Relaxed structures from a DFT study of Ru substituting for Al at the coincidence interface of RuAl(110) with O-terminated α-quartz SiO2(0001)

They can include metastable forms and reference structures, such as a clean host or a free molecule. Learned potentials proposed many of the starting structures, and made any amorphous part.

A periodic cell (Al65O72Ru67Si30), relaxed in r2SCAN with the first 38 atoms held:
234
Lattice="0 8.4365 0 -14.9137 0 0 -0.4803 -0.4658 24.4985" pbc="T T T"
Si -7.204 1.386 21.048
Si -12.244 1.448 21.085
Si -4.684 5.603 21.059
Si -9.737 5.685 21.062
Si -2.287 1.564 21.209
Si -14.626 5.866 21.15
O -5.94 1.934 21.897
O -3.353 5.96 21.913
O -13.342 0.714 22.037
O -10.944 1.733 22.004
O -10.786 4.905 22.041
O -5.75 5.009 22.131
O -13.321 6.007 22.081
O -8.534 6.11 22.073
O -8.107 0.61 22.187
O -1.005 1.626 22.215
O -3.445 1.168 22.319
O -0.766 5.387 22.341
Al -2.356 5.418 23.339
Al -5.171 1.172 23.378
Al -14.395 1.254 23.397
Ru -10.044 3.383 23.498
Ru -6.549 3.363 23.513
Al -11.093 0.989 23.643
Al -8.234 5.227 23.639
Al -11.251 5.661 23.627
Ru -9.485 7.542 23.556
Ru -12.856 7.611 23.581
Ru -3.693 7.573 23.608
Al -8.305 1.555 23.715
Ru -0.801 3.388 23.709
Al -14.129 5.356 23.68
Ru -6.838 7.683 23.672
Al -2.236 1.227 23.808
Ru -3.743 3.349 23.796
Al -5.337 5.646 23.759
Ru -0.823 7.485 23.801
Ru -12.723 3.238 23.884
Ru -6.245 1.719 1.104
Ru -12.244 1.82 1.052
Ru -3.241 5.912 1.108
Ru -9.245 5.962 1.14
Ru -0.343 6.013 1.143
Ru -9.263 1.731 1.183
Ru -0.243 1.706 1.194
Ru -3.339 1.767 1.182
Al -7.768 3.845 1.165
Al -4.848 3.871 1.249
Ru -12.216 5.93 1.178
Ru -6.303 5.97 1.179
Al -10.74 8.052 1.161
Al -4.76 8.058 1.199
Al -1.741 3.823 1.294
Al -13.815 3.899 1.323
Al -10.635 3.879 1.318
Al -13.646 8.065 1.26
Al -7.782 8.07 1.26
Al -1.861 8.109 1.274
Al -13.689 1.734 3.314
Al -10.756 1.749 3.309
Al -7.736 1.722 3.29
Al -4.815 1.748 3.302
Al -1.788 1.734 3.291
Ru -12.229 3.849 3.341
Ru -3.294 3.841 3.312
Ru -6.297 3.86 3.301
Al -10.722 5.944 3.315
Al -13.727 5.962 3.311
Al -7.787 5.974 3.307
Al -4.756 5.952 3.269
Al -1.799 5.961 3.305
Ru -12.201 8.058 3.313
Ru -9.268 8.072 3.319
Ru -6.263 8.058 3.317
Ru -3.304 8.072 3.303
Ru -0.289 8.066 3.299
Ru -9.215 3.832 3.356
Ru -0.302 3.846 3.371
Ru -12.238 1.709 5.45
Ru -6.265 1.738 5.43
Ru -3.291 1.75 5.385
Ru -0.285 1.743 5.419
Al -10.765 3.842 5.437
Al -7.719 3.851 5.449
Al -4.796 3.859 5.396
Al -1.818 3.851 5.428
Ru -6.263 5.973 5.403
Ru -3.277 5.967 5.397
Ru -0.309 5.958 5.43
Al -13.747 8.056 5.402
Al -10.7 8.065 5.44
Al -7.791 8.073 5.429
Al -4.758 8.075 5.408
Al -1.779 8.08 5.371
Ru -9.244 1.755 5.456
Al -13.677 3.852 5.46
Ru -9.248 5.939 5.458
Ru -12.227 5.968 5.452
Al -10.781 1.723 7.5
Al -7.742 1.728 7.521
Al -4.732 1.765 7.514
Al -1.805 1.77 7.456
Ru -3.338 3.876 7.504
Ru -0.302 3.854 7.506
Al -13.755 5.925 7.518
Al -10.752 5.951 7.509
Al -7.745 5.984 7.471
Al -4.748 5.986 7.456
Ru -12.273 8.052 7.548
Ru -6.265 8.094 7.503
Ru -3.214 8.087 7.473
Al -13.726 1.768 7.551
Ru -9.214 3.842 7.629
Ru -6.284 3.855 7.625
Al -1.799 5.971 7.555
Ru -0.28 8.077 7.57
Ru -12.153 3.826 7.704
Ru -9.274 8.077 7.764
Al -1.847 3.971 9.448
Al -4.672 8.21 9.413
Ru -9.337 1.687 9.584
Al -13.929 3.846 9.616
Ru -9.255 6.006 9.57
Ru -6.249 6 9.567
Ru -0.385 1.731 9.658
Ru -6.215 1.785 9.694
Ru -7.819 3.906 9.74
Al -4.715 3.863 9.701
Ru -12.297 5.853 9.662
Ru -13.651 8.032 9.679
Al -1.789 8.026 9.666
Ru -12.282 1.786 9.822
Ru -3.146 1.8 9.758
Ru -3.402 6.036 9.758
Ru -0.307 5.967 9.782
Ru -11.066 8.066 9.769
Ru -10.404 3.859 9.889
Ru -7.466 8.081 9.898
Ru -9.317 7.964 11.406
Al -7.837 1.887 11.505
Ru -12.228 3.579 11.475
Al -10.813 5.926 11.627
Al -4.859 6.737 11.599
Al -4.629 1.586 11.709
Al -1.489 2.581 11.716
Al -1.974 5.66 11.723
Al -14.068 1.097 11.769
Al -7.645 5.979 11.763
Al -13.601 6.259 11.919
Al -10.529 1.824 12.004
O -4.666 -0.018 12.642
O -2.263 3.984 12.65
O -7.72 4.626 12.848
O -14.464 8.012 12.798
O -8.932 2.388 12.901
O -13.547 4.621 12.858
O -11.965 6.621 12.943
O -6.25 6.658 12.865
O -14.935 2.361 12.956
O -10.455 0.36 13.087
O -4.554 2.679 13.066
O -1.802 6.645 13.138
Si -3.471 3.616 13.749
Si -8.436 3.64 13.84
Si -0.811 7.667 13.835
Si -5.72 7.893 13.798
Si -14.078 3.465 13.865
Si -11.253 7.695 13.957
O -6.822 0.527 14.288
O -4.169 4.954 14.324
O -1.669 0.517 14.351
O -9.68 4.352 14.605
O -12.943 2.646 14.715
O -12.36 0.062 14.813
O -7.429 3.008 14.948
O -14.983 4.295 14.919
O -10.229 6.917 14.946
O -2.727 2.861 14.968
O -15.031 6.984 15.127
O -4.971 7.308 15.099
Si -7.084 1.554 15.548
Si -12.355 1.448 15.648
Si -2.111 1.503 15.562
Si -4.475 5.858 15.632
Si -9.682 5.581 15.671
Si -14.658 5.594 15.832
O -10.846 1.75 16.154
O -13.09 5.652 16.215
O -8.175 5.815 16.215
O -5.73 1.665 16.408
O -0.799 1.883 16.409
O -3.099 6.05 16.445
O -8.318 1.028 16.453
O -3.204 0.857 16.564
O -5.624 5.223 16.584
O -10.626 5.177 16.916
O -13.265 1.199 16.954
Si -9.712 1.312 17.238
O -0.606 5.434 17.178
Si -7.06 5.406 17.325
Si -4.564 1.136 17.391
Si -12.115 5.421 17.482
Si -14.735 1.381 17.576
Si -2.141 5.543 17.636
O -10.124 -0.054 18.015
O -4.992 -0.252 18.079
O -7.463 4.037 18.091
O -2.604 4.084 18.117
O -0.376 -0.009 18.179
O -9.558 2.51 18.311
O -12.615 4.115 18.287
O -6.994 6.58 18.436
O -12.119 6.709 18.458
O -4.351 2.223 18.573
O -14.672 2.487 18.749
O -2.191 6.601 18.857
Si -8.568 3.478 19.149
Si -3.546 3.438 19.247
Si -6.028 7.63 19.186
Si -11.103 7.764 19.155
Si -13.648 3.555 19.392
Si -1.231 7.781 19.384
O -6.891 0.396 19.811
O -11.96 0.535 19.788
O -4.532 4.555 19.835
O -9.346 4.716 19.822
O -14.531 4.757 20.002
O -2.178 0.446 20.072
O -10.301 7.03 20.348
O -7.918 2.657 20.365
O -5.218 6.97 20.399
O -2.618 2.954 20.49
O -15.119 7.245 20.505
O -12.831 2.868 20.587

A periodic cell (Al65O72Ru67Si30), relaxed in r2SCAN with the first 38 atoms held:
234
Lattice="0 8.4365 0 -14.9137 0 0 -0.4803 -0.4658 24.4985" pbc="T T T"
Si -7.204 1.386 21.048
Si -12.244 1.448 21.085
Si -4.684 5.603 21.059
Si -9.737 5.685 21.062
Si -2.287 1.564 21.209
Si -14.626 5.866 21.15
O -5.94 1.934 21.897
O -3.353 5.96 21.913
O -13.342 0.714 22.037
O -10.944 1.733 22.004
O -10.786 4.905 22.041
O -5.75 5.009 22.131
O -13.321 6.007 22.081
O -8.534 6.11 22.073
O -8.107 0.61 22.187
O -1.005 1.626 22.215
O -3.445 1.168 22.319
O -0.766 5.387 22.341
Al -2.356 5.418 23.339
Al -5.171 1.172 23.378
Al -14.395 1.254 23.397
Ru -10.044 3.383 23.498
Ru -6.549 3.363 23.513
Al -11.093 0.989 23.643
Al -8.234 5.227 23.639
Al -11.251 5.661 23.627
Ru -9.485 7.542 23.556
Ru -12.856 7.611 23.581
Ru -3.693 7.573 23.608
Al -8.305 1.555 23.715
Ru -0.801 3.388 23.709
Al -14.129 5.356 23.68
Ru -6.838 7.683 23.672
Al -2.236 1.227 23.808
Ru -3.743 3.349 23.796
Al -5.337 5.646 23.759
Ru -0.823 7.485 23.801
Ru -12.723 3.238 23.884
Ru -6.24 1.72 1.102
Ru -12.247 1.821 1.051
Ru -3.239 5.913 1.11
Ru -9.243 5.963 1.139
Ru -0.344 6.013 1.145
Ru -9.263 1.73 1.181
Ru -0.244 1.705 1.196
Ru -3.336 1.765 1.185
Al -7.768 3.845 1.16
Al -4.844 3.871 1.245
Ru -12.217 5.93 1.178
Ru -6.302 5.969 1.178
Al -10.742 8.053 1.159
Al -4.756 8.057 1.203
Al -1.74 3.822 1.292
Al -13.817 3.899 1.323
Al -10.632 3.88 1.311
Al -13.649 8.064 1.262
Al -7.777 8.072 1.257
Al -1.861 8.11 1.279
Al -13.692 1.734 3.321
Al -10.753 1.744 3.305
Al -7.733 1.723 3.284
Al -4.809 1.748 3.309
Al -1.788 1.732 3.303
Ru -12.222 3.846 3.332
Ru -9.215 3.832 3.344
Ru -3.29 3.841 3.304
Ru -6.295 3.861 3.288
Al -10.722 5.947 3.316
Al -13.721 5.959 3.319
Al -7.786 5.974 3.308
Al -4.752 5.953 3.271
Al -1.799 5.962 3.315
Ru -12.206 8.059 3.314
Ru -9.264 8.072 3.306
Ru -6.259 8.06 3.32
Ru -3.302 8.072 3.317
Ru -0.291 8.061 3.312
Ru -0.302 3.845 3.368
Ru -6.27 1.744 5.423
Ru -9.241 1.761 5.447
Ru -3.29 1.758 5.412
Ru -0.284 1.754 5.435
Al -13.647 3.849 5.432
Al -10.767 3.842 5.425
Al -1.831 3.849 5.421
Al -7.708 3.857 5.433
Al -4.798 3.859 5.371
Ru -0.307 5.938 5.447
Ru -6.257 5.974 5.396
Ru -3.28 5.961 5.413
Al -13.756 8.055 5.407
Al -10.693 8.064 5.417
Al -7.789 8.073 5.412
Al -4.76 8.08 5.43
Al -1.78 8.079 5.396
Ru -12.227 1.701 5.454
Ru -9.246 5.933 5.458
Ru -12.216 5.974 5.467
Al -10.769 1.73 7.523
Al -7.736 1.728 7.531
Al -1.798 1.749 7.486
Al -13.707 1.761 7.537
Al -4.748 1.756 7.523
Ru -0.311 3.85 7.483
Ru -3.324 3.881 7.538
Al -13.744 5.929 7.514
Al -7.723 5.994 7.479
Al -4.763 6.005 7.468
Ru -6.283 8.099 7.503
Ru -3.22 8.092 7.518
Ru -9.204 3.839 7.581
Ru -6.263 3.854 7.591
Al -10.731 5.939 7.554
Al -1.806 5.991 7.55
Ru -12.261 8.044 7.553
Ru -0.265 8.072 7.602
Ru -12.153 3.829 7.699
Ru -9.321 8.073 7.65
Al -4.739 8.207 9.429
Ru -9.294 1.668 9.609
Ru -0.319 1.706 9.634
Al -13.945 3.844 9.604
Ru -1.767 3.963 9.579
Ru -9.155 6.04 9.607
Ru -6.221 5.967 9.598
Ru -6.204 1.819 9.718
Ru -3.175 1.809 9.733
Ru -7.822 3.901 9.683
Al -4.711 3.879 9.704
Ru -12.321 5.844 9.68
Ru -3.377 6.066 9.749
Ru -13.594 8.041 9.686
Ru -11.012 8.059 9.745
Al -7.554 8.114 9.669
Al -1.801 8.08 9.714
Ru -12.273 1.788 9.849
Ru -10.386 3.885 9.835
Ru -0.303 6.008 9.758
Al -7.8 1.883 11.518
Ru -12.225 3.597 11.451
Ru -9.279 7.897 11.471
Al -10.798 5.923 11.627
Al -4.891 6.741 11.597
Al -4.666 1.56 11.718
Al -1.531 2.646 11.654
Al -2.019 5.56 11.722
Al -14.111 1.097 11.776
Al -7.597 5.951 11.757
Al -13.574 6.31 11.937
Al -10.49 1.834 11.976
O -4.654 -0.043 12.657
O -2.308 3.956 12.727
O -13.578 4.642 12.822
O -7.628 4.567 12.81
O -14.475 7.989 12.788
O -14.94 2.367 12.932
O -8.913 2.396 12.9
O -11.962 6.637 12.944
O -6.291 6.692 12.885
O -10.452 0.389 13.074
O -4.587 2.642 13.086
O -1.785 6.596 13.098
Si -14.083 3.473 13.836
Si -8.399 3.648 13.827
Si -3.518 3.572 13.797
Si -0.831 7.635 13.819
Si -5.72 7.899 13.817
Si -11.244 7.721 13.943
O -6.809 0.546 14.306
O -1.697 0.48 14.341
O -4.219 4.917 14.358
O -9.64 4.408 14.552
O -12.93 2.666 14.68
O -12.362 0.083 14.792
O -14.982 4.284 14.908
O -10.224 6.952 14.945
O -2.783 2.814 15.017
O -7.431 3.022 14.971
O -15.046 6.968 15.116
O -4.976 7.298 15.112
Si -12.347 1.47 15.626
Si -2.124 1.459 15.567
Si -7.073 1.57 15.567
Si -9.672 5.606 15.651
Si -4.49 5.847 15.652
Si -14.662 5.582 15.824
O -10.834 1.758 16.135
O -13.096 5.651 16.206
O -8.175 5.836 16.222
O -5.71 1.677 16.416
O -0.798 1.85 16.386
O -3.101 6.038 16.444
O -8.304 1.04 16.474
O -3.192 0.805 16.593
O -5.631 5.23 16.622
O -13.254 1.227 16.936
O -10.628 5.17 16.877
Si -9.713 1.318 17.235
O -0.607 5.42 17.171
Si -7.076 5.409 17.341
Si -4.557 1.121 17.402
Si -12.109 5.421 17.465
Si -14.725 1.384 17.562
Si -2.139 5.541 17.635
O -10.127 -0.049 18.007
O -5.015 -0.263 18.076
O -7.482 4.031 18.086
O -2.603 4.085 18.127
O -15.261 -0.005 18.186
O -9.577 2.51 18.317
O -12.605 4.12 18.281
O -12.106 6.708 18.442
O -7.018 6.57 18.465
O -4.335 2.207 18.585
O -14.674 2.504 18.723
O -2.18 6.611 18.845
Si -8.58 3.473 19.151
Si -6.041 7.623 19.194
Si -11.1 7.764 19.15
Si -3.544 3.435 19.253
Si -13.645 3.56 19.38
Si -1.219 7.788 19.379
O -6.895 0.395 19.814
O -11.96 0.53 19.79
O -4.536 4.552 19.837
O -9.353 4.713 19.824
O -14.525 4.76 19.998
O -2.169 0.454 20.064
O -10.298 7.029 20.343
O -7.922 2.654 20.364
O -5.216 6.971 20.402
O -2.618 2.959 20.5
O -15.121 7.246 20.509
O -12.835 2.862 20.576

A periodic cell (Al65O72Ru67Si30), relaxed in r2SCAN with the first 38 atoms held:
234
Lattice="0 8.4365 0 -14.9137 0 0 -0.4803 -0.4658 24.4985" pbc="T T T"
Si -7.204 1.386 21.048
Si -12.244 1.448 21.085
Si -4.684 5.603 21.059
Si -9.737 5.685 21.062
Si -2.287 1.564 21.209
Si -14.626 5.866 21.15
O -5.94 1.934 21.897
O -3.353 5.96 21.913
O -13.342 0.714 22.037
O -10.944 1.733 22.004
O -10.786 4.905 22.041
O -5.75 5.009 22.131
O -13.321 6.007 22.081
O -8.534 6.11 22.073
O -8.107 0.61 22.187
O -1.005 1.626 22.215
O -3.445 1.168 22.319
O -0.766 5.387 22.341
Al -2.356 5.418 23.339
Al -5.171 1.172 23.378
Al -14.395 1.254 23.397
Ru -10.044 3.383 23.498
Ru -6.549 3.363 23.513
Al -11.093 0.989 23.643
Al -8.234 5.227 23.639
Al -11.251 5.661 23.627
Ru -9.485 7.542 23.556
Ru -12.856 7.611 23.581
Ru -3.693 7.573 23.608
Al -8.305 1.555 23.715
Ru -0.801 3.388 23.709
Al -14.129 5.356 23.68
Ru -6.838 7.683 23.672
Al -2.236 1.227 23.808
Ru -3.743 3.349 23.796
Al -5.337 5.646 23.759
Ru -0.823 7.485 23.801
Ru -12.723 3.238 23.884
Ru -6.245 1.716 1.101
Ru -12.247 1.815 1.054
Ru -3.241 5.909 1.107
Ru -9.247 5.958 1.139
Ru -0.345 6.009 1.143
Ru -9.265 1.726 1.183
Ru -0.244 1.699 1.195
Ru -3.34 1.76 1.183
Al -7.771 3.842 1.163
Al -4.847 3.866 1.244
Ru -12.219 5.926 1.179
Ru -6.304 5.964 1.178
Al -10.742 8.05 1.16
Al -4.761 8.054 1.198
Al -1.741 3.817 1.29
Al -13.817 3.894 1.323
Al -10.64 3.873 1.314
Al -13.648 8.059 1.261
Al -7.783 8.066 1.258
Al -1.864 8.105 1.276
Al -13.69 1.724 3.32
Al -10.762 1.737 3.313
Al -7.737 1.715 3.288
Al -4.823 1.74 3.302
Al -1.789 1.721 3.294
Ru -12.233 3.839 3.343
Ru -9.225 3.821 3.344
Ru -3.292 3.828 3.306
Ru -6.298 3.854 3.288
Al -13.728 5.95 3.315
Al -10.723 5.937 3.313
Al -4.75 5.941 3.26
Al -7.798 5.963 3.305
Al -1.806 5.952 3.305
Ru -12.207 8.048 3.317
Ru -6.264 8.048 3.319
Ru -9.269 8.065 3.313
Ru -3.311 8.063 3.309
Ru -0.292 8.053 3.302
Ru -0.307 3.834 3.37
Ru -6.276 1.73 5.429
Ru -3.299 1.727 5.384
Ru -0.285 1.72 5.421
Al -10.778 3.819 5.429
Al -7.722 3.836 5.421
Al -4.789 3.84 5.377
Al -1.824 3.83 5.43
Ru -0.324 5.94 5.422
Ru -6.253 5.953 5.376
Ru -3.284 5.952 5.402
Al -13.748 8.038 5.407
Al -10.706 8.05 5.433
Al -7.789 8.053 5.422
Al -4.772 8.063 5.429
Al -1.784 8.062 5.382
Ru -12.242 1.689 5.47
Ru -9.248 1.738 5.454
Al -13.691 3.831 5.454
Ru -9.262 5.915 5.46
Ru -12.223 5.954 5.461
Al -1.815 1.743 7.436
Al -7.694 5.965 7.423
Al -10.781 1.713 7.526
Al -7.76 1.701 7.543
Al -4.738 1.73 7.529
Ru -0.314 3.818 7.515
Ru -3.356 3.851 7.502
Al -13.786 5.913 7.461
Al -4.765 5.976 7.464
Ru -6.275 8.083 7.518
Ru -3.212 8.058 7.494
Al -13.724 1.735 7.583
Ru -9.227 3.831 7.582
Ru -6.282 3.822 7.571
Al -10.753 5.928 7.562
Al -1.801 5.941 7.561
Ru -12.259 8.023 7.594
Ru -0.273 8.054 7.576
Ru -12.182 3.827 7.685
Ru -9.316 8.034 7.667
Al -4.702 8.192 9.428
Al -1.869 3.958 9.452
Ru -9.342 1.633 9.632
Al -13.95 3.712 9.63
Ru -6.238 5.951 9.596
Ru -9.082 6.069 9.579
Ru -0.446 1.678 9.682
Ru -6.214 1.798 9.71
Al -4.742 3.833 9.683
Ru -7.83 3.89 9.666
Ru -12.439 5.743 9.656
Al -1.778 7.95 9.672
Ru -13.636 7.988 9.699
Al -7.54 8.124 9.704
Ru -3.119 1.765 9.751
Ru -10.435 3.894 9.816
Ru -0.272 5.9 9.787
Ru -3.405 6.01 9.761
Ru -11.003 7.93 9.816
Ru -12.228 1.737 9.858
Ru -10.728 5.851 11.432
Al -7.811 1.96 11.507
Ru -12.254 3.642 11.481
Ru -9.233 7.955 11.509
Al -4.889 6.719 11.603
Al -4.663 1.574 11.7
Al -1.425 2.622 11.75
Al -1.982 5.662 11.721
Al -14.05 1.092 11.755
Al -7.627 5.964 11.794
Al -10.507 1.857 11.972
Al -13.532 6.372 12.022
O -4.655 -0.022 12.644
O -2.249 3.993 12.665
O -7.604 4.578 12.844
O -14.478 8.025 12.81
O -8.936 2.444 12.882
O -13.53 4.687 12.878
O -6.278 6.699 12.883
O -14.879 2.397 12.961
O -12.017 6.736 12.967
O -10.421 0.422 13.087
O -4.525 2.67 13.052
O -1.807 6.656 13.129
Si -3.468 3.62 13.752
Si -8.417 3.669 13.839
Si -0.833 7.685 13.838
Si -5.713 7.918 13.807
Si -14.045 3.516 13.878
Si -11.239 7.756 13.944
O -1.685 0.546 14.333
O -6.806 0.558 14.302
O -4.18 4.96 14.311
O -9.654 4.429 14.559
O -12.903 2.721 14.735
O -12.34 0.138 14.803
O -14.984 4.323 14.919
O -2.732 2.883 14.986
O -7.464 3.017 14.982
O -10.227 6.978 14.951
O -15.063 7.011 15.141
O -4.964 7.319 15.102
Si -2.115 1.518 15.563
Si -7.085 1.569 15.57
Si -4.482 5.861 15.625
Si -12.332 1.503 15.659
Si -9.683 5.629 15.652
Si -14.668 5.621 15.838
O -10.823 1.788 16.172
O -13.102 5.69 16.217
O -8.182 5.848 16.221
O -5.725 1.69 16.421
O -0.795 1.883 16.403
O -3.105 6.04 16.441
O -8.303 1.02 16.481
O -3.203 0.864 16.565
O -5.635 5.229 16.573
O -10.635 5.188 16.881
O -13.253 1.238 16.955
O -0.61 5.442 17.184
Si -9.702 1.315 17.253
Si -7.068 5.416 17.321
Si -4.561 1.143 17.396
Si -12.116 5.431 17.469
Si -14.728 1.392 17.574
Si -2.147 5.549 17.637
O -10.128 -0.053 18.016
O -4.994 -0.247 18.077
O -7.469 4.044 18.083
O -2.601 4.09 18.127
O -0.36 -0.002 18.18
O -9.552 2.503 18.336
O -12.618 4.12 18.268
O -6.99 6.578 18.443
O -12.112 6.704 18.464
O -4.341 2.22 18.585
O -14.678 2.497 18.748
O -2.196 6.618 18.848
Si -8.561 3.483 19.154
Si -6.026 7.632 19.188
Si -11.101 7.763 19.158
Si -3.542 3.44 19.255
Si -13.643 3.56 19.383
Si -1.225 7.789 19.378
O -6.892 0.396 19.812
O -11.963 0.531 19.791
O -4.535 4.556 19.835
O -9.344 4.72 19.822
O -14.523 4.76 20
O -2.171 0.455 20.064
O -7.903 2.667 20.37
O -10.298 7.033 20.352
O -5.213 6.973 20.4
O -2.618 2.961 20.5
O -15.123 7.244 20.504
O -12.824 2.868 20.576

A periodic cell (Al65O72Ru67Si30), relaxed in r2SCAN with the first 38 atoms held:
234
Lattice="0 8.4365 0 -14.9137 0 0 -0.4803 -0.4658 24.4985" pbc="T T T"
Si -7.204 1.386 21.048
Si -12.244 1.448 21.085
Si -4.684 5.603 21.059
Si -9.737 5.685 21.062
Si -2.287 1.564 21.209
Si -14.626 5.866 21.15
O -5.94 1.934 21.897
O -3.353 5.96 21.913
O -13.342 0.714 22.037
O -10.944 1.733 22.004
O -10.786 4.905 22.041
O -5.75 5.009 22.131
O -13.321 6.007 22.081
O -8.534 6.11 22.073
O -8.107 0.61 22.187
O -1.005 1.626 22.215
O -3.445 1.168 22.319
O -0.766 5.387 22.341
Al -2.356 5.418 23.339
Al -5.171 1.172 23.378
Al -14.395 1.254 23.397
Ru -10.044 3.383 23.498
Ru -6.549 3.363 23.513
Al -11.093 0.989 23.643
Al -8.234 5.227 23.639
Al -11.251 5.661 23.627
Ru -9.485 7.542 23.556
Ru -12.856 7.611 23.581
Ru -3.693 7.573 23.608
Al -8.305 1.555 23.715
Ru -0.801 3.388 23.709
Al -14.129 5.356 23.68
Ru -6.838 7.683 23.672
Al -2.236 1.227 23.808
Ru -3.743 3.349 23.796
Al -5.337 5.646 23.759
Ru -0.823 7.485 23.801
Ru -12.723 3.238 23.884
Ru -6.24 1.72 1.102
Ru -12.245 1.821 1.052
Ru -3.241 5.912 1.111
Ru -9.244 5.961 1.139
Ru -0.343 6.013 1.144
Ru -9.263 1.73 1.181
Ru -0.243 1.705 1.194
Ru -3.339 1.765 1.184
Al -7.766 3.844 1.167
Al -4.844 3.872 1.249
Ru -12.216 5.928 1.178
Ru -6.301 5.968 1.179
Al -10.741 8.052 1.156
Al -4.758 8.056 1.197
Al -1.741 3.823 1.296
Al -13.818 3.898 1.323
Al -10.633 3.878 1.313
Al -13.646 8.064 1.255
Al -7.778 8.07 1.256
Al -1.863 8.109 1.275
Al -13.69 1.737 3.318
Al -10.755 1.746 3.308
Al -7.735 1.723 3.285
Al -4.811 1.75 3.313
Al -1.787 1.732 3.298
Ru -12.226 3.848 3.338
Ru -9.218 3.831 3.348
Ru -3.29 3.839 3.317
Ru -6.291 3.861 3.299
Al -10.722 5.946 3.317
Al -4.75 5.949 3.277
Al -13.721 5.959 3.315
Al -7.788 5.971 3.309
Al -1.802 5.961 3.311
Ru -12.206 8.06 3.31
Ru -9.268 8.071 3.301
Ru -6.258 8.057 3.312
Ru -3.308 8.072 3.304
Ru -0.284 8.063 3.292
Ru -0.302 3.846 3.375
Ru -6.273 1.729 5.435
Ru -3.283 1.732 5.41
Ru -0.282 1.75 5.422
Ru -9.248 1.761 5.448
Al -10.772 3.842 5.43
Al -7.711 3.853 5.436
Al -4.784 3.857 5.396
Al -1.825 3.853 5.438
Ru -6.26 5.98 5.408
Ru -3.275 5.984 5.42
Ru -0.303 5.953 5.425
Al -13.758 8.058 5.399
Al -10.697 8.066 5.415
Al -7.804 8.07 5.391
Al -4.766 8.076 5.414
Al -1.756 8.078 5.351
Ru -12.235 1.706 5.457
Al -13.668 3.853 5.454
Ru -9.252 5.931 5.46
Ru -12.22 5.974 5.467
Al -10.773 1.73 7.524
Al -7.751 1.729 7.523
Al -4.745 1.783 7.509
Al -1.786 1.786 7.469
Ru -3.329 3.877 7.537
Ru -0.281 3.856 7.503
Al -13.757 5.935 7.516
Al -7.734 5.991 7.473
Al -4.762 5.968 7.472
Al -1.773 5.956 7.548
Ru -12.271 8.053 7.542
Ru -6.264 8.101 7.514
Ru -3.202 8.078 7.503
Al -13.721 1.765 7.558
Ru -9.212 3.84 7.592
Ru -6.289 3.848 7.601
Al -10.735 5.946 7.555
Ru -9.312 8.073 7.646
Ru -0.296 8.08 7.583
Ru -12.149 3.833 7.706
Al -1.792 3.962 9.452
Ru -4.683 8.209 9.501
Ru -9.294 1.667 9.607
Al -13.923 3.843 9.627
Ru -9.157 6.045 9.614
Ru -6.237 5.976 9.567
Ru -0.368 1.725 9.671
Ru -6.208 1.822 9.713
Ru -3.175 1.825 9.737
Ru -7.833 3.9 9.699
Al -4.76 3.893 9.716
Ru -12.32 5.852 9.678
Ru -3.347 6.014 9.726
Ru -13.61 8.043 9.672
Al -1.805 8.05 9.703
Ru -11.017 8.061 9.731
Al -7.529 8.119 9.682
Ru -12.268 1.793 9.846
Ru -10.39 3.888 9.846
Ru -0.292 5.989 9.786
Al -7.812 1.904 11.518
Ru -12.21 3.602 11.477
Al -4.857 6.873 11.543
Ru -9.273 7.908 11.464
Al -10.809 5.937 11.626
Al -4.649 1.534 11.708
Al -1.472 2.582 11.712
Al -1.949 5.645 11.72
Al -14.07 1.1 11.775
Al -7.589 5.942 11.756
Al -13.6 6.276 11.932
Al -10.49 1.839 11.978
O -2.251 3.985 12.647
O -4.593 0.003 12.747
O -6.276 6.766 12.802
O -14.467 8.008 12.794
O -8.914 2.431 12.895
O -13.538 4.633 12.859
O -7.617 4.624 12.886
O -11.967 6.651 12.934
O -14.92 2.367 12.966
O -4.543 2.688 13.019
O -10.44 0.393 13.075
O -1.811 6.651 13.125
Si -3.476 3.616 13.732
Si -8.409 3.666 13.848
Si -0.819 7.669 13.828
Si -5.719 7.912 13.822
Si -14.069 3.478 13.868
Si -11.243 7.725 13.939
O -1.668 0.524 14.34
O -6.818 0.555 14.305
O -4.182 4.946 14.318
O -9.666 4.403 14.569
O -12.927 2.673 14.717
O -12.357 0.089 14.791
O -14.984 4.303 14.916
O -10.226 6.953 14.943
O -2.739 2.86 14.956
O -7.454 3.019 14.991
O -15.043 6.989 15.123
O -5.038 7.27 15.13
Si -12.352 1.462 15.644
Si -2.121 1.505 15.552
Si -7.092 1.564 15.573
Si -4.497 5.829 15.637
Si -9.68 5.61 15.659
Si -14.665 5.602 15.832
O -10.846 1.756 16.161
O -13.099 5.667 16.216
O -8.176 5.829 16.219
O -5.739 1.677 16.434
O -0.815 1.887 16.41
O -3.117 6.039 16.443
O -3.217 0.852 16.547
O -8.32 1.02 16.474
O -5.631 5.179 16.596
O -13.275 1.204 16.939
O -10.632 5.186 16.892
Si -9.719 1.307 17.248
O -0.616 5.44 17.174
Si -7.067 5.397 17.328
Si -4.564 1.134 17.396
Si -12.116 5.422 17.474
Si -14.742 1.385 17.57
Si -2.151 5.546 17.633
O -10.134 -0.062 18.014
O -4.99 -0.254 18.082
O -7.483 4.031 18.089
O -2.603 4.085 18.122
O -0.377 -0.006 18.177
O -9.572 2.5 18.328
O -12.615 4.112 18.274
O -6.987 6.57 18.439
O -12.119 6.699 18.466
O -4.335 2.214 18.582
O -14.673 2.489 18.743
O -2.198 6.608 18.85
Si -8.579 3.473 19.154
Si -6.029 7.627 19.188
Si -11.107 7.759 19.159
Si -3.542 3.438 19.252
Si -13.645 3.556 19.386
Si -1.232 7.783 19.38
O -6.893 0.394 19.811
O -11.965 0.53 19.79
O -4.532 4.554 19.836
O -9.354 4.715 19.823
O -14.524 4.758 20
O -2.177 0.449 20.07
O -7.919 2.658 20.369
O -10.3 7.032 20.351
O -5.218 6.971 20.402
O -2.615 2.959 20.496
O -15.123 7.243 20.501
O -12.828 2.867 20.581
